DFT results

With HSE06, we obtain for an indium dopant on a bismuth site (In_Bi) (9-fold site) in tetragonal La7Bi3N2 (I4/mmm) (1 of 6 replaced) (remark: doubtful: it includes the strain energy of another functional's geometry) a substitutional energy of 1.11 eV. With r2SCAN+D4, we obtain for an arsenic dopant on a tellurium site (As_Te) in tetragonal Mg2SiTe4 (I-42m) (1 of 20 replaced) (remark: doubtful: it includes the strain energy of another functional's geometry) a substitutional energy of 1.27 eV. With MACE-MPA-0 (machine-learned potential), we obtain for a tellurium dopant on a sulfur site (Te_S) (4-fold site) in hexagonal V3S4 (P6_3/m) (1 of 16 replaced) a substitutional energy of 1.38 eV. With LDA, we obtain for a bromine dopant on an iodine site (Br_I) in trigonal ZrVI6 (P-31m) (1 of 18 replaced) (remark: not the ground state; doubtful: it includes the strain energy of another functional's geometry) a substitutional energy of -0.44 eV. With r2SCAN+D3(BJ)-ATM, we obtain for a scandium dopant on a tantalum site (Sc_Ta) in orthorhombic LaTaO4 (1 of 4 replaced) a substitutional energy of 4.04 eV. Calculations on a gold dopant on a hafnium site (Au_Hf) in monoclinic HfSe3 (P2_1/m) (1 of 8 replaced) with HSE06 (remark: doubtful: it includes the strain energy of another functional's geometry) yield a substitutional energy of 6.27 eV. With PET-OMat-S+D3(BJ) (machine-learned potential), we obtain for a scandium dopant on a hafnium site (Sc_Hf) (4-fold site) in monoclinic HfZrS3Te (P2/m) (1 of 4 replaced) a substitutional energy of -0.09 eV. Calculations on a copper dopant on a chromium site (Cu_Cr) in tetragonal CaCrNiAs2 (I-4m2) (1 of 5 replaced) with GGA-PBEsol yield a substitutional energy of 0.07 eV. With r²SCAN, we obtain for a gallium dopant on an aluminum site (Ga_Al) (site 3 of 3) in monoclinic FeCo6Al5 (C2/m) (1 of 15 replaced) a substitutional energy of 0.67 eV. With vdW-DF2, we obtain for an arsenic dopant on a nitrogen site (As_N) (site 2 of 8) in monoclinic Zn3In2Ge3N8 (Pm) (1 of 16 replaced) (remark: doubtful: it includes the strain energy of another functional's geometry) a substitutional energy of 1.34 eV. Calculations on a nickel dopant on a copper site (Ni_Cu) (6-fold site) in hexagonal SrPtCu4 (P-6m2) (1 of 24 replaced) with SevenNet-0 (machine-learned potential) yield a substitutional energy of 0.13 eV. Calculations on a selenium dopant on an antimony site (Se_Sb) (next to 1 Ga and 3 In) in trigonal In2Ga6As5Sb3 (P3m1) (1 of 9 replaced) with r2SCAN+D3(BJ)-ATM yield a substitutional energy of -0.83 eV.